Calculated properties

| Formula | Space group | experiment | Functional | Result |
|---|---|---|---|---|
| Ho$_2$Mo$_3$Si$_4$ | P2$_1$/c | - | r²SCAN | average atomic basin volume of holmium from Bader analysis 14.9 Å^3; average atomic basin volume of molybdenum from Bader analysis 16.6 Å^3; average atomic basin volume of silicon from Bader analysis 17.4 Å^3 |
| Sc$_2$Ni$_2$Ga | Immm | - | r²SCAN | electric field gradient V$_{zz}$ at Sc 1.62 ×10²¹ V/m²; electric field gradient asymmetry η at the scandium nucleus 0.45; absolute value of the nuclear quadrupole coupling constant of scandium 8.63 MHz; Sc NQR frequency ν$_{NQR}$ (highest line) 1.81 MHz; electric field gradient V$_{zz}$ at Ni 5.87 ×10²¹ V/m²; electric field gradient asymmetry η at the nickel nucleus 0.09 |
| Ca$_2$NiB$_{10}$ | Pbam | - | r²SCAN | bulk modulus K 166 GPa |
| Ag3S2Br2 | C2/m | - | r²SCAN | nearest-neighbour S–S distance 2.03 Å; minimum Ag–S interatomic distance 2.51 Å; minimum Ag–Br interatomic distance 2.83 Å |
| Ca$_2$Pt$_3$Ga$_4$Si | P-4m2 | - | r²SCAN | Fermi-level density of states 0.38 per eV per atom |
| CaAl$_2$SiO$_6$ | P2/c | - | r²SCAN shifted to the HSE06 gap | direct-transition absorption onset at α = 1 × 10⁴ cm⁻¹ 6.90 eV; calculated absorption edge offset above E$_g$ 0.30 eV; direct-transition absorption onset at α = 10 × 10⁴ cm⁻¹ 7.86 eV; direct contribution to the absorption coefficient at 589 nm 0.00 per μm; maximum theoretical PV efficiency for a 0.5-micrometer-thick absorber (direct absorption only) 0.0 % |
| MnAu3Al2 | Cmmm | - | r²SCAN | Fermi-level density of states 0.29 per eV per atom |
| Ni$_4$Pt$_5$ | I4/mmm | - | r²SCAN | magnetic moment per atom 0.61 Bohr magnetons per atom |
| MgNiGe$_2$O$_6$ | C2/c | - | r²SCAN+U shifted to the HSE06 gap | static refractive index n(0) 1.83; optical dielectric constant 3.35; refractive index n (λ = 589 nm) 1.86; double refraction at long wavelengths 0.029; birefringence at a wavelength of 589 nm 0.030; Abbe no. 41 |
| cubic double perovskite Rb2NaBiF6 | - | - | r²SCAN shifted to the HSE06 gap | static refractive index n(0) 1.54; optical dielectric constant 2.37; refractive index n (λ = 589 nm) 1.55; Abbe no. 47; direct-transition absorption onset at α = 1 × 10⁴ cm⁻¹ 6.49 eV; calculated absorption edge offset above E$_g$ 0.09 eV |
| CaScSb$_2$ | R-3m | - | r²SCAN+rVV10 | minimum Sc–Sb interatomic distance 2.94 Å; minimum Ca–Sb interatomic distance 3.17 Å |
| Co | P6/mmm | Co (face-centered cubic, Fm-3m): formation enthalpy 0.11 kcal/mol (298 K, relative to hexagonal Co) | r²SCAN | E$_f$ 0.10 eV atom⁻¹ |